DFT results

Q: What does DFT (PBEsol) give for Fr2TeCl6 (Fm-3m)?
A: The energy of formation is -1.35 eV per atom.

Task: estimate the DFT (r2SCAN) result for LiLa2AgO2Te2 (P-4m2).
Answer: energy of formation -2.35 eV per atom

Q: What does DFT (PBEsol) give for Hf2ZrV3N6 (P-62m)?
A: The energy of formation is -1.34 eV per atom.

Q: What does DFT (r2SCAN) give for Hg2Cd4S3Se3 (P3m1)?
A: The energy of formation is -0.57 eV per atom.

Task: estimate the MACE-MPA-0 (machine-learned potential) result for Hf6SiAs2 (P3).
Answer: energy of formation -0.76 eV per atom

Task: estimate the DFT (r2SCAN) result for La5As4Bi (R-3m).
Answer: energy of formation -1.74 eV per atom

Task: estimate the MACE-MPA-0 (machine-learned potential) result for ZrNi3Ge4 (Pm).
Answer: energy of formation -0.28 eV per atom

Q: What does DFT-LDA give for Bi4As3Se (Pm)?
A: The energy of formation is -0.03 eV per atom.

Task: estimate the SCAN result for Cs2HfBr5I (I4mm) (remark: doubtful: it includes the strain energy of another functional's geometry).
Answer: energy of formation -1.96 eV per atom

Task: estimate the DFT (PBEsol) result for nitinol (P4/nmm).
Answer: energy of formation -0.31 eV per atom
As measured, TiNi (phase not stated) has a formation enthalpy of -67 kJ/mol (298 K).

Task: estimate the BEEF-vdW result for Ti3Sb (Cmcm) (remark: doubtful: it includes the strain energy of another functional's geometry).
Answer: energy of formation -0.34 eV per atom

Task: estimate the r2SCAN+D3(BJ) result for Sn2TeS6 (P-31m).
Answer: energy of formation -0.37 eV per atom